Computed values

r²SCAN predicts that Mg₂LaGe₂ (space group P4/mmm) has a DOS(EF) of 0.32 per eV per atom.
r²SCAN+rVV10 predicts that rhenium tetrabromide (ReBr₄) (space group C2/m) has an absolute value of the spin moment μS at the Re site (SOC included) of 1.01 μB.